Compound & Space group & System & Functional & Change in net spin moment caused by a single vacancy [μ_B] \\
\hline
Ti3Cu2Ag & P4/nmm & neutral Cu vacancy & r²SCAN & 1.1 \\
Ta3Al2C & P4132 & neutral Al vacancy & r²SCAN & 0.00 \\
monoclinic Al$_9$O$_{12}$(AsO$_4$) & P2$_1$ & V$_{\mathrm{O}}^{0}$ & r²SCAN & 0.00 \\
tetragonal Na$_4$GeTe$_4$ & P-42$_1$c & V$_{\mathrm{Ge}}^{0}$ & r2SCAN+rVV10 & 0.00 \\
orthorhombic LiSr$_4$SiS$_4$ & Pban & V$_{\mathrm{S}}^{0}$ & r²SCAN & 0.00 \\
tetragonal BaBeTe$_2$ & I-42d & V$_{\mathrm{Be}}^{0}$ & r²SCAN & 0.00 \\
orthorhombic Cs$_{12}$LiAg$_5$BiTa$_5$Te$_{24}$ & F222 & V$_{\mathrm{Ag}}^{0}$ & r²SCAN & 0.78 \\
Ba3MgTiWO9 & P63mc & neutral O vacancy & r²SCAN & 0.00 \\
rhombohedral MgHfSi$_2$Te$_6$ & R3 & V$_{\mathrm{Mg}}^{0}$ & r²SCAN & 0.00 \\
cubic Sr$_2$CuVO$_6$ & Fm-3m & v$_{\mathrm{O}}^{0}$ & r²SCAN & 2 \\
cubic LiMoO$_2$ & Fd-3m & V$_{\mathrm{Mo}}^{0}$ & r2SCAN+U & 0.00 \\
Zr7SnO16 & P-1 & neutral O vacancy & r²SCAN & 0.00 \\